* Ti₄Nb₂CN (No. 164): PBEsol+SOC DOS near EF (about ±0.2 eV) 0.997 states/eV per atom